{"compound": "Hf3PtS8", "space_group": "R-3m", "method": "DFT (PBE)", "K_0 [GPa]": 41}
{"compound": "Fe3IrNi2B6", "space_group": "Amm2", "method": "MACE-MPA-0 (machine-learned potential)", "K_0 [GPa]": 257}
{"compound": "In4GaP3As2", "space_group": "R3m", "method": "GFN1-xTB (tight binding)", "K_0 [GPa]": 63}
{"compound": "Fe3Ir2Co3Ga2", "space_group": "P4mm", "method": "MACE-MPA-0 (machine-learned potential)", "K_0 [GPa]": 206}
{"compound": "TiW2", "space_group": "Fmmm", "method": "DFT (PBE)", "K_0 [GPa]": 226}
{"compound": "IrCo3GeSi3", "space_group": "Pm", "method": "SevenNet-0 (machine-learned potential)", "K_0 [GPa]": 190}
{"compound": "Li4GaH4", "space_group": "I4/m", "method": "PET-OMat-S (machine-learned potential)", "K_0 [GPa]": 34}
{"compound": "NbAl", "space_group": "Cmmm", "method": "PET-OMAD-S (machine-learned potential)", "K_0 [GPa]": 144}